First-principles data

| compound | symmetry | functional | E<sub>form</sub> [eV per atom] |
|---|---|---|---|
| tetragonal MnCo<sub>3</sub>Al<sub>2</sub> | P4/mmm | DFT (r2SCAN) | -0.39 |